Calculated properties

Y2IrRh3Ge4 (C222), Pb substituting for Ge (next to 1 Ge and 4 Rh), 1 in 12 by r2SCAN => substitution energy 1.94 eV
Mg3La4Y (P4/mmm), Sr substituting for Y, 1 in 4 by PBEsol => substitution energy 0.43 eV
PdNi7Ge4 (Pm, monoclinic), Fe at the Ni position (site 2 of 7), 1 in 14 by vdW-DF (remark: doubtful: it includes the strain energy of another functional's geometry) => substitution energy 0.64 eV
Mg2Pt3Ga2 (R-3m), In substituting for Ga, 1 in 14 by HSE06 => substitution energy 0.58 eV
cubic aluminum antimonide, Fe at the Al position, 1 in 27 by PBEsol (remark: doubtful) => substitution energy 2.12 eV
TiTaNb2Co8 (P3m1), Pt substituting for Co (site 4 of 4), 1 in 24 by r2SCAN+rVV10 (remark: doubtful: it includes the strain energy of another functional's geometry) => substitution energy -0.70 eV
KBiO2 (C2/c, monoclinic), Pb at the Bi position, 1 in 8 by HSE06 (remark: doubtful: it includes the strain energy of another functional's geometry) => substitution energy 1.47 eV
Sc3ZnAl3Ge2 (P31m, trigonal), Si at the Ge position, 1 in 6 by r2SCAN => substitution energy 0.10 eV
Nb3Te (Pm-3n, cubic), B at the Te position, 1 in 8 by rev-vdW-DF2 (remark: doubtful: it includes the strain energy of another functional's geometry) => substitution energy 0.94 eV
PtCu3 (Pm-3m, cubic), Nb at the Pt position, 1 in 8 by HSE06 => substitution energy 2.04 eV
Ta5Mo3 (C2/m, monoclinic), Zr at the Ta position (site 3 of 3), 1 in 15 by BEEF-vdW (remark: doubtful: it includes the strain energy of another functional's geometry) => substitution energy 0.55 eV
Mn6GaGe (P-6m2, hexagonal), Cr at the Mn position (site 2 of 2), 1 in 18 by PBEsol (remark: doubtful) => substitution energy -0.02 eV
FeRh2Se4 (P-1, triclinic), Cu at the Fe position, 1 in 4 by HSE06 (remark: doubtful: it includes the strain energy of another functional's geometry) => substitution energy -0.83 eV
Ti6Pb2O (P-3m1), In substituting for Pb, 1 in 6 by HSE06 (remark: doubtful: it includes the strain energy of another functional's geometry) => substitution energy -0.30 eV
Mg3Nb6O11 (P-3m1, trigonal), Rh at the Mg position (4-fold site), 1 in 6 by vdW-DF-cx (remark: doubtful: it includes the strain energy of another functional's geometry) => substitution energy 6.69 eV
Ru2PtNiAl4 (P4mm, tetragonal), Pd at the Ru position (14-fold site), 1 in 8 by PBEsol (remark: doubtful) => substitution energy -0.75 eV
stibnite Sb2S3 (Pnma), As substituting for Sb (3-fold site), 1 in 16 by rVV10 => substitution energy 0.46 eV
palladium (Fm-3m, cubic), substitutional Ti, 1 in 27 by PBEsol => substitution energy -3.46 eV
Fe3Co2Pt3Ni4 (Pm, monoclinic), Pd at the Ni position (next to 4 Fe, 5 Ni and 3 Pt), 1 in 8 by r2SCAN => substitution energy 0.06 eV
Cd3ZnSe4 (P-43m, cubic), Al at the Zn position, 1 in 4 by PET-OMat-S (machine-learned potential) => substitution energy -0.06 eV
K8Na3Tl13 (R-3m), Sr substituting for K (12-fold site), 1 in 8 by optB88-vdW (remark: doubtful: it includes the strain energy of another functional's geometry) => substitution energy -0.42 eV
Ba2V3O9 (P21, monoclinic), Ta at the vanadium position (site 2 of 3), 1 in 6 by r2SCAN => substitution energy -0.56 eV
dihafnium silicide (I4/mcm, tetragonal), W at the Hf position, 1 in 16 by PBEsol => substitution energy 0.88 eV
Y2C3N6 (P-1), Au substituting for Y, 1 in 6 by vdW-DF2 (remark: doubtful: it includes the strain energy of another functional's geometry) => substitution energy 10.09 eV
InGaAlP3 (Pm, monoclinic), Si at the Ga position (site 1 of 2), 1 in 4 by PET-OMat-S (machine-learned potential) => substitution energy 1.00 eV
beryllium diphosphide (C2/c, monoclinic), Mg at the P position (site 2 of 5), 1 in 32 by SevenNet-l3i5 (machine-learned potential) => substitution energy 1.55 eV
Ti5ZnAl2 (C2/m, monoclinic), Pb at the Al position, 1 in 8 by r2SCAN => substitution energy 1.23 eV
CaAgZn4 (F-43m, cubic), Sc at the Ca position, 1 in 4 by r2SCAN+SOC (remark: doubtful) => substitution energy -0.23 eV
LaAu10Ag2 (P-1), Ni substituting for Au (site 5 of 6), 1 in 20 by HSE06 => substitution energy 0.96 eV
Ti2RhSi2 (P4/mbm, tetragonal), Ga at the Si position, 1 in 12 by PET-OMat-S (machine-learned potential) => substitution energy 0.92 eV
CdZn3S3Se (Pma2, orthorhombic), Cu at the Cd position, 1 in 4 by r2SCAN => substitution energy 1.50 eV
La2RhSi3 (P6/mmm), Al substituting for Si, 1 in 12 by optB88-vdW (remark: doubtful: it includes the strain energy of another functional's geometry) => substitution energy 0.43 eV